First-principles data

According to r2SCAN meta-GGA, TaRu/4H-SiC(0001) has an interfacial energy of 1.21 J/m².

At the r2SCAN meta-GGA level, GdSi/β-Ga₂O₃(001) shows an interfacial energy of -2.84 J/m².